{"formula": "c-indium oxide", "case": "hydrogen-carbon pair (H_i–C_O), charge -1, C1 symmetry, local vibrational mode: the highest of 4, mainly a stretch of C-H", "xc": "r2SCAN meta-GGA", "harmonic vibrational frequency [cm⁻¹]": 3044, "harmonic frequency with the defect's H replaced by D [cm⁻¹]": 2232, "harmonic vibrational wavenumber after ¹²C → ¹³C isotopic substitution of the defect's C [cm⁻¹]": 3035}
{"formula": "Σ3 (771)/(113)[1-10] asymmetric tilt grain boundary in rock-salt TiN", "xc": "r2SCAN meta-GGA", "remark": "not checked against measurements", "specific grain boundary energy [J m-2]": 1.62, "ΔV/A [Å]": 0.40}